Simulation summary

Nb3FrO6 (R-3) was studied in r2SCAN+rVV10, where its Js equals 0.00 T.
Within r2SCAN meta-GGA, Pt3IrRh2OsNi2Co (P4mm) (remark: the magnetic order is undecided) is found to have a Js of 0.00 T, a modulus of the electron spin polarization P(EF) of 0.00 % and a ferromagnetic stabilization energy relative to the lowest competing magnetic order of -1.4 meV per magnetic atom.
Al2Rh3Ti (Cmmm) was studied in r2SCAN-L, where its Js equals 0.00 T and its modulus of the electron spin polarization P(EF) equals 0.00 %.